Calculated properties

HSEsol run on (11-20) delafossite AgInO₂ surface [R-3m], t_film = 6.6 Å finished: conduction band minimum below the vacuum level = 4.2 eV